According to r2SCAN+rVV10, coherently strained Nb on W(100) (2-layer film) (remark: the slab's magnetism may be an artefact) has a work function, φ of 4.01 eV, a shortest adlayer–W(substrate) interatomic distance, first adlayer of 2.76 angstrom, a Bader partial charge per atom in the first layer of 0.41 e, an abs(m<sub>s</sub>) per atom in the topmost layer, Hirshfeld partitioning of 0.14 μ_B and a top-layer d-band center, ε<sub>d</sub> − E<sub>F</sub> of 0.56 eV.

At the HSE06 on r2SCAN+rVV10 geometries level, tetragonal (P42/nmc) HfO2 with Mg on 3.12% of the cation sites and compensating vacancies on 1.56% of the O sites (clamped to the polar phase's (001) plane at -3% biaxial strain, in its own lowest orientation, one quasi-random Hf31MgO63 cell) (remark: not checked against measurements; the tetragonal cell is distorted, and is tetragonal only on average) shows a computed band-gap energy (counting any defect levels) of 5.94 eV.

At the PBE0-D3(BJ)//ωB97X-D3(BJ) level, the gas-phase dissociative electron attachment e⁻ + HfH4 → HfH3 + H⁻ (remark: not checked against measurements) shows a thermodynamic threshold (T = 0 K) of 2.65 eV.

According to HSE06 on r2SCAN+rVV10 geometries, a slab model of the monoclinic Hf<sub>0.5</sub>Zr<sub>0.5</sub>O<sub>2</sub> (-111) surface (P21/c, free-standing, 4 cation layers) (alternately stacked hafnium and zirconium planes, uncoated) (remark: not checked against measurements) has a γ<sub>surf</sub> (mean of both faces) of 1.08 J m-2, an E − E(bulk monoclinic P21/c) of 370.6 meV per cation and a vacuum-level difference ΔE<sub>vac</sub> between the two sides (absolute value) of 0.01 eV.

At the ωB97M-V//ωB97X-D3(BJ) level, the NiCl(PH<sub>3</sub>) + Cl channel of gas-phase NiCl<sub>2</sub>(PH<sub>3</sub>) dissociation (remark: not checked against measurements; the double hybrid and the other functionals disagree) shows a bond dissociation energy at 0 K of 2.84 eV.

According to r2SCAN+rVV10, ZrO<sub>2</sub>:Sm (Pca2₁, 6.25% cation-site substitution, 1.56% of O sites vacant for charge balance) (σ = 0, Zr<sub>30</sub>Sm<sub>2</sub>O<sub>63</sub> SQS (one configuration), lowest path found for P reversal of 32 f.u., no constraint on the path) (remark: not checked against measurements) has a polarization switching barrier of 28.4 meV per formula unit.

At the r2SCAN+rVV10 level, the reaction [C6H13S]* + Hf(NMe2)4 → NMe2* + [C6H13S]Hf(NMe2)3 (Hf(NMe2)4 = tetrakis(dimethylamido)hafnium) at a full inhibitor layer of hexanethiol (bound by HexSH → C6H13S* + ½ H2; 6.1 per nm²), less one molecule per cell, on Cu(111) (clean surface) (surface cell area 1.48 nm²) (remark: not checked against measurements; from a constrained structure, not a true saddle) shows a ΔE<sub>TS</sub> (vs. separated reactants) of 4.79 eV and an activation barrier from the adsorbed state of 5.36 eV.

According to self-consistent HSE06 on r2SCAN+rVV10 geometries, the short-circuited Re/wz-AlN/Re heterostructure with all layers (0001)-oriented (8 cation planes thick, hcp Re strained to fit the film, abrupt single-domain model) (remark: the same calculation in HSE06 missed its lab check; a hybrid is unreliable in the metal) has an n-type SBH (polarization away from the interface) of 2.92 eV, a φ<sub>Bn</sub> at the interface where P points from the film into the electrode of 3.07 eV, a φ<sub>Bp</sub> at the interface where P points from the electrode into the film of 2.76 eV and a φ<sub>Bp</sub> at the interface where P points from the film into the electrode of 2.61 eV.

At the r2SCAN+rVV10 level, antipolar orthorhombic ZrO<sub>2</sub> (space group Pbca) in which aluminum and titanium substitute for 12.5% and 6.25% of the cations, respectively, and 3.12% of the oxygen sites are left empty to compensate (fully relaxed, single Zr<sub>26</sub>Al<sub>4</sub>Ti<sub>2</sub>O<sub>62</sub> SQS) shows a V per cation of 32.62 Å^3.

At the r2SCAN level, an O atom (bonded to 1 In and 2 Zn; 2.60 Å from the defect) at interstitial H (charge -1; as H on metal; nearest metals Zn at 1.6 Å, In at 1.9 Å, Zn at 2.7 Å, Zn at 2.8 Å and Zn at 2.8 Å) in amorphous indium-zinc oxide (1:2 In:Zn) (remark: not checked against measurements; a learned potential made the glass; the structure isn't a minimum in HSE06; usually not the lowest form at this charge; without the cell's charged background, about 0.2 eV higher per unit of positive charge; with the core hole its sign may differ) shows an initial-state O 1s core-level shift (CLS) from the mean O binding energy in the defect-free film of -0.56 eV and an initial-state O 1s core-level binding energy shift relative to the same atom in the defect-free structure of -0.19 eV.

At the harmonic transition-state theory on r2SCAN+rVV10//rev-vdW-DF2 level, the dissociation of SiHOH* into SiOH* and H* on Si-terminated hexagonal MoSi<sub>2</sub>(10-11) (remark: the same calculation in rev-vdW-DF2 missed its lab check on barriers; the saddle has no imaginary mode on a rigid slab) shows a log10(k<sub>1</sub>/s⁻¹), forward step, T = 200 °C of 11.6, a log10(k<sub>1</sub>/s⁻¹), forward step, T = 300 °C of 12.0, a log10(k<sub>1</sub>/s⁻¹), forward step, T = 400 °C of 12.3 and a log10 of the backward rate constant in site⁻¹ s⁻¹ at 300 °C and unit coverages of 7.7.

At the r2SCAN+rVV10 on rescaled rev-vdW-DF2 geometries level, subsurface interstitial O under the Ni-terminated δ-Ni2Si(100) surface (axes b < a < c, the most weakly bound atom of an adsorbed layer of 5.7 O atoms/nm² (3 per cell), with the others left on the surface, most stable site 2.15 to 4.3 Å deep) (remark: the same calculation in rev-vdW-DF2 missed its lab check on pure metals; reference state: metastable, as a structure with a displaced host atom lies lower) shows an E − E(O on surface) of 2.42 eV.

At the CCSD(T)//ωB97X-D3(BJ) level, the gas-phase dissociative ionization e⁻ + As(OEt) → As⁺ + OEt + 2 e⁻ (remark: not checked against measurements; an atom's spin-orbit lowering may be too small; a structure keeps a stray imaginary mode) shows a thermodynamic threshold (T = 0 K) of 12.45 eV.

According to r2SCAN+rVV10, acetic acid adsorbed on hydroxylated β-Ga2O3(010), with 5.8 terminal OH and 5.8 bridging OH per nm² (molecular adsorption, coverage 0.73 nm⁻²) has a net charge of the adsorbed species by Bader partitioning of -0.01 e and a vacuum level shift upon adsorption of -0.12 eV.

According to DD-RSH-CAM, Ru on In's site in zinc-blende InP (F-43m) has a highest stable charge state of 1 e.

According to PBEsol, Be-alloyed rock-salt MgO containing 4 Be in place of Mg per 16 formula units ((111) thin film clamped to the VN substrate lattice, modeled by one SQS in space group P1) (remark: not checked against measurements; for one orientation of the dopants) has a computed band-gap energy of 4.60 eV.

According to transition-state theory on ωB97M-V//PBE0-D3(BJ), the gas-phase reaction SiMe3(NMe2) + NH3 → SiMe2(NH2)(NMe2) + CH4 (remark: not checked against measurements; the barrier from the reactants' complex may be much higher) has a log10 of the rate per molecule in s⁻¹ at a co-reactant partial pressure of 100 Pa and 200 °C of -21.4, a log10 of the rate per molecule in s⁻¹ at a co-reactant partial pressure of 100 Pa and 300 °C of -17.3 and a log10 of the rate per molecule in s⁻¹ at a co-reactant partial pressure of 100 Pa and 400 °C of -14.4.

According to binary-encounter-Bethe (BEB) theory on Hartree-Fock orbitals with an ωB97M-V threshold, gaseous InF3(py) (name: trifluoro(pyridine)indium) (remark: not checked against measurements) has an electron-impact TICS at 100 eV of 16.5 Å², an electron-impact TICS at 200 eV of 14.4 Å², an electron-impact TICS at 500 eV of 9.22 Å² and an electron-impact TICS at 1000 eV of 5.80 Å².

At the HSE06 level, a Si DB backed by three O atoms near the Si<sub>0.5</sub>Ge<sub>0.5</sub>(001)/SiO<sub>2</sub> interface, Si<sub>0.5</sub>Ge<sub>0.5</sub> strained to Si (3.2 Å from interface 2 on the amorphous SiO<sub>2</sub> side) (remark: one site in one model) shows a net spin moment, q = +1 of 0.00 μ_B, a shortest bond length of the Si atom, to O, charge state +1 of 1.548 angstrom and an atomic charge of Si in the intrinsic atomic orbital basis, charge state +1 of 1.93 e.

At the ωB97M-V//ωB97X-D3(BJ) level, the electron-attachment-induced cleavage of vapor-phase AsO<sub>2</sub>(OH) into neutral AsO(OH) and the atomic oxygen anion (remark: not checked against measurements) shows a thermodynamic threshold (T = 0 K) of 1.24 eV.

At the rev-vdW-DF2 level, CHCHC(O)CHC(a) → CCHC(O)CHC(a) + H(a) on the Ru(0001) facet (remark: this method missed its lab check) shows an energy barrier for the surface reaction from the adsorbed initial state of 0.27 eV.

At the transition-state theory on rev-vdW-DF2//r2SCAN+rVV10 level, the reaction O-SiMe2(NMe2)* + N2O → O-SiMe(NMe2)(OMe)* + N2 (oxidant's insertion; following O-H* + SiMe2(NMe2)2 → O-SiMe2(NMe2)* + HNMe2; the grafted Si is bonded to one O of the surface) on silanol-terminated SiO<sub>2</sub>(101) in the α-cristobalite structure, α<sub>OH</sub> = 4.9 OH/nm² (single silanols only) (1.63 nm² supercell) (remark: not checked against measurements) shows a log10 of the rate coefficient in s⁻¹ for crossing the barrier out of the adsorbed state at 300 °C of -9.3 and a log10 of the rate coefficient in s⁻¹ for crossing the barrier out of the adsorbed state at 400 °C of -6.1.

At the PBEsol level, SrPtGe3 (I4mm) (r2SCAN structure) shows a G/A (ballistic) across (001) of 0.361 ×10¹⁵ S/m², a G/A (ballistic) across (100) of 0.447 ×10¹⁵ S/m², a G/A (ballistic) across (110) of 0.443 ×10¹⁵ S/m², a G/A (ballistic) across (101) of 0.442 ×10¹⁵ S/m² and a G/A (ballistic) across (111) of 0.439 ×10¹⁵ S/m².

According to rev-vdW-DF2, the reaction C2H2* → 2 CH* on Si-terminated C54-TiSi2(111) (remark: this method missed its lab check) has an energy barrier for the surface reaction from the adsorbed initial state of 1.20 eV and a transition-state energy relative to the gas-phase reactant of -1.27 eV.